DFT results

crystal; system; theory; remark; result
HfO2(-111) (monoclinic, hydroxylated, terminal OH 2.3/nm², bridging OH 2.3/nm²); band of the O-H stretch of hydrogen-bonded OH bonded to two Hf (2 modes per cell) at the reacting site before the step O-H* + Si2Cl6 → O-Si(SiCl3)Cl2* + HCl (SiCl3 = trichlorosilyl), computational cell 1.3 nm² in area; rev-vdW-DF2; not checked against measurements; per-cell infrared absorption intensity for light polarized normal to the surface 74 km/mol
a 2-atom Au cluster on α-cristobalite SiO2(101) with 2.4 OSiMe3 and 2.4 OH per nm²; lowest form found, unreacted with the surface; rev-vdW-DF2; "the same calculation in r2SCAN+rVV10 missed its lab check; may include a change of the surface itself; an atom lies within the surface"; "cluster binding energy per atom vs. separated adatoms on the surface (positive = bound) 1.37 eV; energy required to detach a single atom from the cluster onto the bare surface as an isolated adatom 2.75 eV; energy per atom relative to the bulk metal 1.54 eV; average energy per atom needed to remove all atoms of the cluster from the surface to vacuum as free atoms 1.83 eV"
hydroxylated α-Al2O3(0001) (15.3 bridging OH/nm²); "band of the twist of CH2 bonded to C and Ru (mixed with the rock of CH3 bonded to C; rock of CH2 bonded to C and Ru; one mode per cell) at the reacting site after the step Ru(dmbd)(CO)3 → Ru(dmbd)(CO)2* + CO (dmbd = 2,3-dimethylbutadiene), computational cell 1.4 nm² in area"; GGA-PBEsol; "not checked against measurements; the product may have lower forms"; per-cell infrared absorption intensity for light polarized normal to the surface 7.2 km/mol